amorphous indium gallium zinc oxide with an atomic ratio of In:Ga:Zn = 2:1:3, Zn atom (bonded to 4 O; 3.99 Å from the defect) at an O vacancy holding one H (charge -1; as H on metal; the missing O was bonded to 1 In and 2 Zn; nearest metals Zn at 1.2 Å, In at 1.8 Å, Zn at 2.0 Å, Zn at 3.2 Å and Zn at 3.3 Å); DFT-r2SCAN (remark: not checked against measurements; a learned potential made the glass; it may ionize in a larger cell; metals trap two of the electrons, and in HSE06 such forms are almost never as stable as charge +1; without the cell's charged background, about 0.2 eV higher per unit of positive charge; with the core hole its sign may differ); initial-state Zn 1s binding-energy shift (relative to its element's mean in the defect-free film) 0.01 eV; initial-state Zn 1s binding-energy shift (relative to the same atom without the defect) 0.32 eV